Simulation summary

formula & system & theory & remark & pre-modification mean ICOHP of the Si-Si back bonds that survive, at surface Si that becomes bonded to 1 added H [eV] & back-bond strength as mean ICOHP after modification, intact Si–Si bonds of surface Si bonded to 1 added H [eV] \\
\hline
Si(110) with a full top-site H termination (one H per top Si atom) after adsorbing 4.8 H per nm² & cell area 1.25 nm² & r2SCAN+rVV10 & a rebuilt layer, which a real surface needn't reach; from a provisional projection & -5.54 & -5.58 \\